With TASK, we obtain for an O vacancy near the interface of SiO2 on 4H-SiC(11-20) (0.6 Å into the amorphous SiO2 from interface 2, at a site bonded to 1 C + 1 Si) (remark: one site in one model; the same calculation in HSE06 missed its lab check) a transition level above valence band of 4H-SiC (+1/0) of 0.42 eV.